First-principles data

crystal & space group & system & theory & remark & ⁹¹Zr dipolar hyperfine term T (A∥ = a_iso + 2T) [MHz] \\
\hline
monoclinic zirconium dioxide & #14 & point defect Zr_i, charge +1, spin 1/2, about C1 symmetry, nucleus: Zr with 7 O at 2.05 to 2.28 Å, 5.32 Å from the atom with the most spin & HSE06 hybrid DFT & hardly checked against measurements for such a metal; the orbital term is left out, and may be large; the isotropic part lacks core polarization & -0.49 \\
HfZrO4 & Pc & interstitial H next to interstitial H, polar orthorhombic phase, Hf and Zr in alternate (001) planes, charge -1, spin 1/2, about C1 symmetry, nucleus: Zr with 7 O at 2.06 to 2.33 Å and 1 H at 2.22 Å, 3.71 Å from the atom with the most spin & DD-PBE0 on HSE06 geometries & hardly checked against measurements for such a metal; this charge is never the stable one; the orbital term is left out, and may be large; the isotropic part lacks core polarization & -6.29 \\